DFT results

| compound | method | remark | result |
|---|---|---|---|
| hexagonal WS$_{2}$ (0001)/orthorhombic SrSi$_{6}$N$_{8}$ (010) interface | r2SCAN+rVV10 | - | work of separation 0.302 J/m²; shortest interatomic distance across the interface 3.13 angstrom; interface dipole barrier 0.0131 eV |
| Ir(111) on CaTiO3(100) (orthorhombic perovskite structure) | r2SCAN+rVV10 | this method failed a lab check: a work of adhesion's change between two substrates | work of separation 1.07 J/m²; W$_{ad}$ (capped at 2γ_metal) 1.07 J/m²; Young–Dupré contact angle 129 deg |